crystal & case & functional & remark & r(O-Hf) [Å] & surface–adsorbate O–C bond length [Å] \\
\hline
bare monoclinic HfO2(001) & surface O atom (bonded to Hf, and to C of the adsorbate; 0.4 Å above the adsorbate-free surface's top heavy atom) beside reacted acetic acid (split into C2H3O (on Hf and O) and OH (on Hf)), coverage 0.95 per nm² & r²SCAN+rVV10 & the surface is metastable, as it has a lower form; other products may be lower & 2.08 & 1.28 \\